Computed values

Crystal, Symmetry, Theory, Remark, ΔEf [eV/atom]
Sr2BiTaO6, Pmm2, TPSS, doubtful: it includes the strain energy of another functional's geometry, -2.45